{"compound": "Ba₂MoO₆Y", "space_group": "#12", "method": "r²SCAN+U", "maximum local magnetic moment [μ_B]": 0.53, "net magnetization [T]": 0.08, "ferromagnetic stabilization energy relative to the lowest competing magnetic order [meV per magnetic atom]": 2}
{"compound": "FFeO", "space_group": "#31", "method": "DFT (r2SCAN)", "maximum local magnetic moment [μ_B]": 3.69, "net magnetization [T]": 0.00, "ferromagnetic stabilization energy relative to the lowest competing magnetic order [meV per magnetic atom]": -342, "lab value": "FFeO (P42/mnm): ordered moment = 4.8 μB (for Fe, 4.2 K)"}
{"compound": "Li₂Ni₃O₆Ti", "space_group": "#69", "method": "r²SCAN+U", "maximum local magnetic moment [μ_B]": 1.65, "net magnetization [T]": 0.00, "ferromagnetic stabilization energy relative to the lowest competing magnetic order [meV per magnetic atom]": -116}
{"compound": "CaFeO2", "space_group": "P-421m", "method": "r²SCAN+U+rVV10", "maximum local magnetic moment [μ_B]": 3.34, "net magnetization [T]": 0.00, "ferromagnetic stabilization energy relative to the lowest competing magnetic order [meV per magnetic atom]": -98}
{"compound": "Cr₄S₈Si", "space_group": "#216", "method": "DFT (r2SCAN)", "maximum local magnetic moment [μ_B]": 2.72, "net magnetization [T]": 0.00, "ferromagnetic stabilization energy relative to the lowest competing magnetic order [meV per magnetic atom]": -14}
{"compound": "BrCuLaO₂", "space_group": "#63", "method": "r²SCAN+rVV10", "maximum local magnetic moment [μ_B]": 0.64, "net magnetization [T]": 0.00, "ferromagnetic stabilization energy relative to the lowest competing magnetic order [meV per magnetic atom]": -5}
{"compound": "B₄CoMn₃", "space_group": "#6", "method": "DFT (PBE)", "maximum local magnetic moment [μ_B]": 1.80, "net magnetization [T]": 1.04, "spin polarization ratio at the Fermi energy (absolute value) [%]": 35, "ferromagnetic stabilization energy relative to the lowest competing magnetic order [meV per magnetic atom]": 45}
{"compound": "MgO₃V", "space_group": "#8", "method": "DFT (r2SCAN)", "maximum local magnetic moment [μ_B]": 0.70, "net magnetization [T]": 0.00, "ferromagnetic stabilization energy relative to the lowest competing magnetic order [meV per magnetic atom]": -14}
{"compound": "Cl₃EuLi", "space_group": "#62", "method": "DFT (r2SCAN)", "maximum local magnetic moment [μ_B]": 6.88, "net magnetization [T]": 0.75, "ferromagnetic stabilization energy relative to the lowest competing magnetic order [meV per magnetic atom]": 1}
{"compound": "CoF₄", "space_group": "#15", "method": "r²SCAN+U", "maximum local magnetic moment [μ_B]": 2.30, "net magnetization [T]": 0.00, "ferromagnetic stabilization energy relative to the lowest competing magnetic order [meV per magnetic atom]": -3}
{"compound": "Ag₂Eu₃", "space_group": "#127", "method": "DFT (r2SCAN)", "maximum local magnetic moment [μ_B]": 7.05, "net magnetization [T]": 1.70, "spin polarization ratio at the Fermi energy (absolute value) [%]": 43, "ferromagnetic stabilization energy relative to the lowest competing magnetic order [meV per magnetic atom]": 19}
{"compound": "Co₂H₆Sr", "space_group": "#51", "method": "DFT (r2SCAN)", "maximum local magnetic moment [μ_B]": 1.39, "net magnetization [T]": 0.00, "spin polarization ratio at the Fermi energy (absolute value) [%]": 0.0, "ferromagnetic stabilization energy relative to the lowest competing magnetic order [meV per magnetic atom]": -11}
{"compound": "Cu₂Fe₂O₉Sr₄", "space_group": "#12", "method": "r²SCAN+rVV10", "maximum local magnetic moment [μ_B]": 3.38, "net magnetization [T]": 0.00, "ferromagnetic stabilization energy relative to the lowest competing magnetic order [meV per magnetic atom]": -320}
{"compound": "PuMg2Si2", "space_group": "I4/mmm", "method": "DFT (PBE)", "maximum local magnetic moment [μ_B]": 5.16, "net magnetization [T]": 0.00, "spin polarization ratio at the Fermi energy (absolute value) [%]": 0.0, "ferromagnetic stabilization energy relative to the lowest competing magnetic order [meV per magnetic atom]": -9}
{"compound": "modified pyrochlore F₆Fe₂Rb", "method": "r²SCAN+U", "maximum local magnetic moment [μ_B]": 4.06, "net magnetization [T]": 0.00, "ferromagnetic stabilization energy relative to the lowest competing magnetic order [meV per magnetic atom]": -34}
{"compound": "YMn2B2", "space_group": "I4/mmm", "method": "DFT (r2SCAN)", "maximum local magnetic moment [μ_B]": 2.95, "net magnetization [T]": 0.00, "spin polarization ratio at the Fermi energy (absolute value) [%]": 0.0, "ferromagnetic stabilization energy relative to the lowest competing magnetic order [meV per magnetic atom]": -67.2}